With sX-LDA, we obtain for monoclinic ordered Ba0.5Sr0.5GaF5 in C2 a computed Eg of 8.40 eV.

With HSE06, we obtain for rhombohedral Hf4 Mo1 in R-3m a computed Eg of 0.00 eV.